DFT (r2SCAN) predicts that a Zn atom (bonded to 4 O; 3.23 Å from the defect) at an O vacancy holding two H (charge +2; as one H on metal and a hydroxyl; the missing O was bonded to 2 In, 1 Ga and 1 Zn; nearest metals Ga at 2.0 Å, In at 2.2 Å, Zn at 2.5 Å, In at 2.5 Å and Zn at 3.2 Å) in amorphous InGaZnO4 (remark: such values missed their lab check; a learned potential made the glass) has a ⁶⁷Zn NQCC (C_Q) of -24.5 MHz and an asymmetry parameter η of the electric field gradient tensor of 0.81.
DFT (r2SCAN) predicts that a Zn atom (bonded to 4 O; 3.72 Å from the defect) at an O vacancy holding one H (charge +1; as H on metal; the missing O was bonded to 2 In and 2 Zn; nearest metals Zn at 1.8 Å, In at 2.2 Å, In at 2.4 Å, Zn at 2.6 Å and Zn at 3.0 Å) in non-crystalline In-Zn oxide of metal composition In:Zn = 1:3 (remark: such values missed their lab check; a learned potential made the glass) has a ⁶⁷Zn NQCC (C_Q) of -25.7 MHz and an asymmetry parameter η of the electric field gradient tensor of 0.55.
LAK on r2SCAN geometries gives a Zn atom (bonded to 5 O at 1.98 to 2.25 Å) in non-crystalline In–Ga–Zn oxide with [In]:[Ga]:[Zn] = 1:1:4 (defect-free, quenched sample 4) (remark: such values missed their lab check; a learned potential made the glass) a ⁶⁷Zn NQCC (C_Q) of 30.2 MHz.